DFT results

- monoclinic zirconia, interstitial hydrogen atom next to an aluminum-on-zirconium substitution, charge +1, spin 1/2, about C1 symmetry, nucleus: O with 1 Al at 1.96 Å and 3 Zr at 2.14 to 2.34 Å, 2.7 Å from the atom with the most spin: HSE06 (remark: a lower, rearranged state exists) PAW-sphere p spin population of the atom 0.022 electrons
- P21/c ZrO₂ with 3.12% of the cations replaced by Zn, charge-balanced by O vacancies at 1.56% site concentration, polar-phase (111) in-plane lattice, ε∥ = +2%, this phase in its lowest-energy epitaxial orientation, single quasirandom Zr₃₁ZnO₆₃ supercell: r2SCAN+rVV10 (remark: not checked against measurements) total energy difference with respect to the Pca2_1 ferroelectric film -12.4 meV per formula unit